DFT results

trigonal In2 N3 Sc1 (P-3m1)
functional: PBEsol
lowest optical-branch frequency at the BZ center (negative for an imaginary mode): 107.5 cm-1

InAl3P2Sb2 (R3m)
functional: PET-MAD-S 1.6 (machine-learned potential)
lowest optical-branch frequency at the BZ center (negative for an imaginary mode): 38.86 cm-1

tetragonal Al2 Cr1 Mn1 (P4mm)
functional: PBEsol
lowest optical-branch frequency at the BZ center (negative for an imaginary mode): 230.9 cm-1

rhombohedral Cd1 Hg3 Te5 Zn1 (R3m)
functional: PET-OMat-S (machine-learned potential)
lowest optical-branch frequency at the BZ center (negative for an imaginary mode): 18.57 cm-1

MoPAs (C2/m)
functional: PBEsol
lowest optical-branch frequency at the BZ center (negative for an imaginary mode): 150.0 cm-1

orthorhombic Ba1 Ge1 Ni1 (Cmce)
functional: MACE-MPA-0 (machine-learned potential)
lowest optical-branch frequency at the BZ center (negative for an imaginary mode): 40.99 cm-1

tetragonal Mn2 P2 Zr1 (I4/mmm)
functional: MACE-MPA-0 (machine-learned potential)
remark: doubtful: it relaxed to a cell whose proportions differ from the given one's by over 8%
lowest optical-branch frequency at the BZ center (negative for an imaginary mode): 102.7 cm-1

hexagonal Cr1 Mo1 N4 Ta2 (P-6m2)
functional: PET-OMat-S (machine-learned potential)
lowest optical-branch frequency at the BZ center (negative for an imaginary mode): 85.65 cm-1